First-principles data

Q: What does PET-OMat-S+D3(BJ) (machine-learned potential) give for MgPb3I8 in P2/m?
A: The VRH shear modulus G is 6.73 GPa, the isotropic Young's modulus in the Voigt–Reuss–Hill (VRH) scheme is 17.38 GPa and the Poisson's ratio from the Hill-averaged bulk and shear moduli is 0.291.